Simulation summary

At the DFT-r2SCAN level, Bi8CdAg3S15 (P1) (close pair) shows a shortest distance between the two Cd atoms of 3.949 Å.

According to DFT-r2SCAN, Ga16Cd2Ag18Ca9 (C2/m) (far pair) has a shortest distance between the two Cd atoms of 5.130 Å.

According to DFT-r2SCAN, Ga11CdSc4 (Ama2) (far pair) has a shortest distance between the two Cd atoms of 5.038 Å.

According to DFT-r2SCAN, Au6CdMg9 (P1) (middle pair) has a shortest distance between the two Cd atoms of 3.413 Å.

According to DFT-r2SCAN, In11CdSc2Y2 (Cm) (close pair) has a shortest distance between the two Cd atoms of 3.186 Å.